Computed values

Crystal & Space group & System & Functional & Remark & Result & experimental value \\
\hline
calcite CaCO3 & R-3c & (10-11) surface, ending in half a plane of CaO2 over CO & DFT (r2SCAN) & - & filled surface states above valence top 0.37 eV; empty surface states below conduction bottom 0.31 eV; tensile surface stress averaged over directions 0.1 N/m & - \\
m-ZrO$_2$ & - & C$_{\mathrm{O}}$-H$_{\mathrm{i}}$ & hybrid DFT (HSE06) & - & net spin moment (charge +3) 0 μB; net spin moment (charge +1) 0 μB; net spin moment (charge -1) 0 μB; net spin moment (charge -3) 0 μB & - \\
WC-type NbN & P-6m2 & (0001) surface, ending in half a plane of N over Nb & DFT (r2SCAN) & - & work function 5.49 eV & NbN (phase not stated): work function = 3.92 eV \\
cubic Y$_2$O$_3$ & - & Al$_{\mathrm{Y}}$-Ca$_{\mathrm{Y}}$ & PBE0 & the host may rearrange around Al_Y–Ca_Y(+1) & binding energy (positive if they attract) (Al_Y(+2) + Ca_Y(-1) → Al_Y–Ca_Y(+1)) 0.83 eV & - \\
BaSnS$_3$ & Pnma, orthorhombic & K$_{\mathrm{Ba}}$, at the defect's most favorable μ limit & r2SCAN+rVV10 with HSE06 band edges & further charges may be stable & formation energy with Fermi level in mid gap 0.39 eV & - \\
BaAu$_2$O$_4$ & I4$_1$/a, tetragonal & C$_{\mathrm{O}}$ & r2SCAN with HSE06 band edges & further charges may be stable & zero phonon line (hole capture at charge -1) 2.22 eV; relaxation energy (hole capture at charge -1) 0.38 eV; mean phonon energy (hole capture at charge -1) 40 meV; lower bound on the Huang Rhys factor (hole capture at charge -1) 9.6; classical barrier to nonradiative capture (hole capture at charge -1) 2.22 eV; emission peak if radiative (hole capture at charge -1) 1.84 eV & - \\
CaFe$_3$Ti$_4$O$_{12}$ & Im-3, cubic & V$_{\mathrm{Ti}}^{×}$, Ti-rich limit & r2SCAN+U & - & formation energy 7.74 eV & - \\
chalcopyrite BeSiP$_2$ & - & As$_{\mathrm{Si}}$, at the defect's most favorable μ limit & r2SCAN with HSE06 band edges & - & formation energy with Fermi level at valence band top (charge +1) -0.05 eV; formation energy with Fermi level at valence band top (charge 0) 1.45 eV; formation energy with Fermi level at valence band top (charge -1) 3.41 eV & - \\
Sr0.25Ba0.75Gd2O4 & Pnma & random alloy & DFT (r2SCAN) & - & mixing energy 3.2 meV/atom; interaction parameter 0.118 eV per shared site; net spin moment 0.00 μB/atom; density 7.50 g/cm³; volume above Vegard's law 0.1 % & - \\
cation-ordered rock-salt Li$_3$NbO$_4$ & - & F$_{\mathrm{O}}$, 24g site at (0.12, 0.12, 0.64), under growth conditions most favorable to the defect & r2SCAN with HSE06 band edges & - & formation energy with Fermi level at valence band top (charge +1) -3.01 eV; formation energy with Fermi level at valence band top (charge 0) 1.46 eV; formation energy with Fermi level at valence band top (charge -1) 6.25 eV & - \\
AcCl$_3$ & P6$_3$/m, hexagonal & H$_{\mathrm{i}}$, at the defect's most favorable μ limit & r2SCAN+rVV10 with HSE06 band edges & - & formation energy with Fermi level at valence band top (charge +1) -1.02 eV; formation energy with Fermi level at valence band top (charge 0) 3.06 eV; formation energy with Fermi level at valence band top (charge -1) 6.80 eV & - \\
Mg$_3$TeO$_6$ & R-3, rhombohedral & V$_{\mathrm{O}}^{×}$, 18f site at (0.03, 0.19, 0.88), O-rich conditions & DFT (r2SCAN) & - & unrelaxed formation energy 4.92 eV; change of net moment 0.0 μB & - \\
ordered In$_{0.75}$Ga$_{0.25}$P & P-43m, cubic & In$_{\mathrm{Ga}}$, at the defect's most favorable μ limit & r2SCAN with HSE06 band edges & Its formation energy is below zero at every Fermi level, so either the crystal takes up this defect in bulk, or a competing phase that would limit it isn't listed & formation energy with Fermi level at valence band top (charge 0) -0.14 eV & - \\
low-temperature monoclinic BaBiO$_3$ & P2$_1$/c, monoclinic & V$_{\mathrm{Ba}}$, at the defect's most favorable μ limit & r2SCAN with HSE06 band edges & - & formation energy with Fermi level at valence band top (charge -2) 2.74 eV & - \\
SbPS4 & P-1 & S on Sb's site, site 2i at 0.14 0.98 0.34 & r2SCAN+rVV10 with HSE06 band edges & - & zero phonon line (electron capture at charge 0) 1.92 eV; relaxation energy (electron capture at charge 0) 0.72 eV; mean phonon energy (electron capture at charge 0) 34 meV; lower bound on the Huang Rhys factor (electron capture at charge 0) 21.1; classical barrier to nonradiative capture (electron capture at charge 0) 0.50 eV; emission peak if radiative (electron capture at charge 0) 1.20 eV & - \\
Ca4Bi2O & I4/mmm & (107) surface, ending in half a plane of CaBi2 over Ca & r2SCAN+rVV10 & - & outer atoms move out from slab middle (Bi) -0.03 Å; outer atoms move out from slab middle (Ca) -0.12 Å & - \\
ZrS & P4/nmm & neutral S vacancy, S-rich & DFT (r2SCAN) & - & formation energy 3.66 eV & - \\
ordered In$_{0.5}$Al$_{0.5}$P & I-42d, tetragonal & C$_{\mathrm{P}}$, at the defect's most favorable μ limit & r2SCAN with HSE06 band edges & - & formation energy with Fermi level at valence band top (charge +1) 3.22 eV; formation energy with Fermi level at valence band top (charge 0) 2.93 eV; formation energy with Fermi level at valence band top (charge -1) 2.99 eV & - \\
ZnP$_4$ & P4$_1$2$_1$2, tetragonal & V$_{\mathrm{Zn}}$, at the defect's most favorable μ limit & r2SCAN with HSE06 band edges & further charges may be stable & formation energy with Fermi level at valence band top (charge -2) 2.10 eV & - \\
Ba3Al2F12 & Pnnm & interstitial Al & DD-RSH-CAM & - & transition level above valence band (0/-1) 10.62 eV; transition level below conduction band (0/-1) 2.37 eV; transition level above valence band (-1/-3) 10.75 eV; transition level below conduction band (-1/-3) 2.24 eV & - \\
Zn$_4$O$_3$S(110) & I-42m, tetragonal & terminated by Zn over 2 O, from the bulk band edges & hybrid DFT (HSE06) & - & ionization energy 6.34 eV & - \\
Bi$_3$O$_2$S$_3$ & I4/mmm, tetragonal & V$_{\mathrm{O}}$ migration, ion charge: -2, path: the easiest & HSE06 on a learned potential's paths & - & migration barrier 0.39 eV & - \\
Hf$_3$O$_3$N$_2$ & Cm, monoclinic & Mn$_{\mathrm{Hf}}$, 2a (0.05, 0, 0.68) & r2SCAN with HSE06 band edges & - & emission width at 300 K (hole capture at charge -2) 0.61 eV & - \\
AgBiP2Se6 & R-3 & interstitial H, in the growth that favours it most & r2SCAN+rVV10 with HSE06 band edges & - & formation energy with Fermi level in mid gap 1.20 eV & - \\